DFT results

r2SCAN+U gives WCu3O6 (No. 205) (temperature: 300) (remark: without scattering by spins) a lattice thermal conductivity in its best direction at 300 K by the Boltzmann equation in r2SCAN+U of 1.84 W/(m K), a mean lattice thermal conductivity with one isotope of each element at 300 K by the Boltzmann equation in r2SCAN+U of 1.84 W/(m K), a lattice thermal conductivity along a at 300 K by the Boltzmann equation in r2SCAN+U of 1.84 W/(m K), a lattice thermal conductivity along b at 300 K by the Boltzmann equation in r2SCAN+U of 1.84 W/(m K) and a lattice thermal conductivity along c at 300 K by the Boltzmann equation in r2SCAN+U of 1.84 W/(m K).
r2SCAN+U predicts that TlTiVO5 (Pna21) (temperature: 300) has a lattice thermal conductivity in its best direction at 300 K by the Boltzmann equation in r2SCAN+U of 0.90 W/(m K), a mean lattice thermal conductivity with one isotope of each element at 300 K by the Boltzmann equation in r2SCAN+U of 0.83 W/(m K), a share of the heat-carrying phonons' scattering that is by four-phonon collisions at 300 K by the Boltzmann equation in r2SCAN+U of 15.6 %, a free path beyond which half of the heat is carried at 300 K by the Boltzmann equation in r2SCAN+U of 0.8 nm, a lattice thermal conductivity along a at 300 K by the Boltzmann equation in r2SCAN+U of 0.75 W/(m K) and a lattice thermal conductivity along b at 300 K by the Boltzmann equation in r2SCAN+U of 0.81 W/(m K).
r2SCAN+U gives CuMoO4 (copper molybdate) (No. 14) (temperature: 300) (remark: without scattering by spins) a lattice thermal conductivity in its best direction at 300 K by the Boltzmann equation in r2SCAN+U of 1.83 W/(m K), a mean lattice thermal conductivity with one isotope of each element at 300 K by the Boltzmann equation in r2SCAN+U of 1.12 W/(m K), a lattice thermal conductivity along a at 300 K by the Boltzmann equation in r2SCAN+U of 1.82 W/(m K), a lattice thermal conductivity along b at 300 K by the Boltzmann equation in r2SCAN+U of 0.72 W/(m K) and a lattice thermal conductivity along c at 300 K by the Boltzmann equation in r2SCAN+U of 0.85 W/(m K).
r2SCAN+U+rVV10 predicts that MoOF2 (No. 63) (temperature: 300) (remark: without scattering by spins) has a lattice thermal conductivity in its best direction at 300 K by the Boltzmann equation in r2SCAN+U of 9.57 W/(m K), a mean lattice thermal conductivity with one isotope of each element at 300 K by the Boltzmann equation in r2SCAN+U of 6.79 W/(m K), a lattice thermal conductivity along a at 300 K by the Boltzmann equation in r2SCAN+U of 9.57 W/(m K), a lattice thermal conductivity along b at 300 K by the Boltzmann equation in r2SCAN+U of 1.94 W/(m K) and a lattice thermal conductivity along c at 300 K by the Boltzmann equation in r2SCAN+U of 8.72 W/(m K).